First-principles data

Within AM05, In incorporated on the Re sublattice in HgReO3 (Pm-3m) (1 in 8) (remark: doubtful: it includes the strain energy of another functional's geometry) is found to have a substitution energy E_sub of 0.62 eV.
Within SevenNet-l3i5+D3(BJ) (machine-learned potential), Cd incorporated on the Ga sublattice (site 2 of 2) in ordered In0.5Ga0.5S0.25Se0.75 (P3m1) (1 in 8) is found to have a substitution energy E_sub of 0.59 eV.
Within PBEsol, F substituting for O (2-fold site) in BiSi2NbO8 (I-4m2) (1 in 24) (remark: doubtful) is found to have a substitution energy E_sub of 0.44 eV.
Si substituting for Al (site 2 of 2) in Al2AsSb (P2) (1 in 12) was studied in PBEsol+D3 (remark: doubtful: it includes the strain energy of another functional's geometry), where its substitution energy E_sub equals 1.40 eV.
S substituting for N (next to 6 Zr) in Zr2NbN3 (P-3m1) (1 in 12) was studied in PET-MAD-S 1.6 (machine-learned potential), where its substitution energy E_sub equals 2.14 eV.
Mg incorporated on the Ga sublattice in ordered In0.5Ga0.25Al0.25Sb (P-4m2) (1 in 4) was studied in TPSS (remark: doubtful: it includes the strain energy of another functional's geometry), where its substitution energy E_sub equals -0.01 eV.
Within MACE-MPA-0 (machine-learned potential), Br substituting for Te (site 1 of 3) in WMoSeTe3 (P3m1) (1 in 12) (remark: doubtful: it includes the strain energy of another functional's geometry) is found to have a substitution energy E_sub of -0.13 eV.
C incorporated on the P sublattice (site 2 of 2) in ordered GaP0.4As0.6 (R3m) (1 in 8) was studied in r2SCAN+D4+SOC (remark: doubtful: it includes the strain energy of another functional's geometry), where its substitution energy E_sub equals 3.00 eV.
As substituting for Si (site 1 of 2) in 6R-CaSi2 (R-3m) (1 in 16) was studied in r2SCAN, where its substitution energy E_sub equals 0.16 eV.
Within PET-OMat-S+D3(BJ) (machine-learned potential), P incorporated on the Se sublattice (next to 2 Hf and 1 Pt) in HfPtS2Se2 (Pm) (1 in 8) is found to have a substitution energy E_sub of 1.57 eV.
Within PET-MAD-S 1.6 (machine-learned potential), Bi incorporated on the S sublattice (next to 1 Nb and 2 W) in a sheet of NbW2S6 (1 in 30) is found to have a substitution energy E_sub of 2.24 eV.
Within r2SCAN+D4+SOC, Bi incorporated on the Cd sublattice in ordered Cd0.25Hg0.5Zn0.25Te (I-4) (1 in 4) (remark: doubtful: it includes the strain energy of another functional's geometry) is found to have a substitution energy E_sub of 2.18 eV.
Hf incorporated on the In sublattice in ordered In0.75Ga0.25N (P-43m) (1 in 12) was studied in PET-MAD-S 1.6 (machine-learned potential), where its substitution energy E_sub equals -3.80 eV.
Ti incorporated on the Zr sublattice in ordered Hf0.25Zr0.75C (Pm-3m) (1 in 12) was studied in PBEsol, where its substitution energy E_sub equals 0.49 eV.
Within PET-OMat-S+D3(BJ) (machine-learned potential), Sb incorporated on the Ti sublattice in cubic SrTiO3 (1 in 7) is found to have a substitution energy E_sub of 5.40 eV.
Ga incorporated on the Si sublattice in NaAlSi (P4/nmm) (1 in 8) was studied in r2SCAN, where its substitution energy E_sub equals 0.20 eV.
Sn incorporated on the Ge sublattice in ordered Ge0.5Si0.5O2 (P-42_1m) (1 in 4) was studied in optB88-vdW (remark: doubtful: it includes the strain energy of another functional's geometry), where its substitution energy E_sub equals 1.07 eV.
Within PET-OMat-S (machine-learned potential), Pb substituting for As in Au3AsS3 (R3c) (1 in 4) is found to have a substitution energy E_sub of -0.36 eV.
Pb incorporated on the In sublattice in ordered Ga0.5In0.5N (P3m1) (1 in 9) was studied in MACE-MPA-0 (machine-learned potential), where its substitution energy E_sub equals 1.97 eV.
Within PBEsol, Mn incorporated on the vanadium sublattice in Fe2VN3 (P3m1) (1 in 4) is found to have a substitution energy E_sub of 0.92 eV.
Within LDA, Ga incorporated on the Nb sublattice in NbC (F-43m) (1 in 16) (remark: doubtful: it includes the strain energy of another functional's geometry) is found to have a substitution energy E_sub of 2.03 eV.
Within LDA, O incorporated on the B sublattice (site 1 of 2) in Rh6B2Sn5 (P-62m) (1 in 4) (remark: doubtful: it includes the strain energy of another functional's geometry) is found to have a substitution energy E_sub of 1.42 eV.
Within PET-MAD-S 1.6 (machine-learned potential), In incorporated on the Tl sublattice in Mo3TlTe3 (P6_3/m) (1 in 4) is found to have a substitution energy E_sub of 0.38 eV.
Ga substituting for Al (site 1 of 3) in InAlPAs (P3m1) (1 in 9) was studied in PBE+D3 (remark: doubtful: it includes the strain energy of another functional's geometry), where its substitution energy E_sub equals 0.33 eV.
Mo incorporated on the Ti sublattice in TiTaSi4 (C2) (1 in 5) was studied in PBEsol, where its substitution energy E_sub equals 1.42 eV.
Within MACE-MPA-0 (machine-learned potential), Sn incorporated on the In sublattice in ordered In0.5Ga0.5AlO3 (R3) (1 in 4) is found to have a substitution energy E_sub of 0.60 eV.
Within PET-OMat-S (machine-learned potential), Y incorporated on the Hf sublattice in HfSiC2 (R3m) (under +2.25% of biaxial strain in the (0001) plane (on the ordered crystal's own axes), 1 in 7) is found to have a substitution energy E_sub of 1.59 eV.
Within PET-OMat-S+D3(BJ) (machine-learned potential), Mo incorporated on the W sublattice (site 4 of 4) in ordered WS1.75Te0.25 (P3m1) (1 in 12) is found to have a substitution energy E_sub of -0.17 eV.
Ga incorporated on the Si sublattice (site 6 of 7) in ordered Ge0.3Si0.7 (Cm) (1 in 21) was studied in PET-MAD-S 1.6 (machine-learned potential), where its substitution energy E_sub equals 0.14 eV.
Within RPBE, Pd substituting for Ir in fcc Ir (Fm-3m) (1 in 27) (remark: doubtful: it includes the strain energy of another functional's geometry) is found to have a substitution energy E_sub of 0.54 eV.
Bi incorporated on the Se sublattice in zinc blende HgSe (1 in 16) was studied in r2SCAN, where its substitution energy E_sub equals 1.61 eV.
Ta incorporated on the Ti sublattice (site 1 of 2) in TiSiC2 (P3m1) (1 in 8) was studied in SevenNet-0 (machine-learned potential), where its substitution energy E_sub equals 0.21 eV.